With r²SCAN+rVV10, we obtain for O adsorbed on clean Pt(111), coverage 5.0 nm⁻² (0.80 nm² slab cell) (remark: from a provisional projection; r2SCAN+rVV10's magnetism here may be an artefact) a mean ICOHP of the intact back bonds to Pt before the modification (surface Pt bonded to 1 O of the added atoms) of -1.08 eV and a mean ICOHP of the intact back bonds to Pt after the modification (surface Pt bonded to 1 O of the added atoms) of -0.98 eV.